Simulation summary

Mg₈Hg₃SnS₁₂ (P1) by r²SCANh -> net spin moment 0.00 Bohr magnetons per atom
AgPb₂₇Ti₂O₃₃ (P1) by r²SCAN+rVV10 (remark: the magnetic order is undecided) -> net spin moment 0.02 Bohr magnetons per atom
Cu₂SnTe₂Se (Imm2) by r²SCAN+rVV10 -> net spin moment 0.00 Bohr magnetons per atom
Nb₂AlB₆ (P6/mmm) by r²SCAN -> net spin moment 0.00 Bohr magnetons per atom
Bi₁₁SnF₃₆ (C2) by r²SCAN0 (remark: the magnetic order is undecided) -> net spin moment 0.02 Bohr magnetons per atom
Ag₂CuAsSe₄ (I4̄) by r²SCAN+rVV10 -> net spin moment 0.00 Bohr magnetons per atom
Sc2NiIr5B2 (P4/mbm) by r²SCAN -> net spin moment 0.00 Bohr magnetons per atom
ordered Ge₀.₇₅Si₀.₂₅Te (R3m) by r²SCAN+rVV10 -> net spin moment 0.00 Bohr magnetons per atom